First-principles data

Formula; System; Functional; Remark; Cl-Zr distance at the transition state (a bond that the reaction forms) [Å]; Si-F distance at the transition state (a bond that the reaction forms) [Å]; Si-Cl distance at the transition state (a bond that the reaction breaks) [Å]; F-Zr distance at the transition state (a bond that the reaction breaks) [Å]; Lower bound on the transition state's imaginary frequency [cm-1]
fluorinated monoclinic ZrO2(-111), with 18.0 F per nm²; ligand transfer F* + SiCl2(CH3)2 → Cl* + SiFCl(CH3)2, which hands Cl to a top Zr atom (originally bonded to 5 F and 3 O), 1.33 nm² cell; r2SCAN+rVV10; "the starting site has a lower form; the surface is metastable, as it has a lower form"; 2.60; 1.83; 2.57; 2.12; 127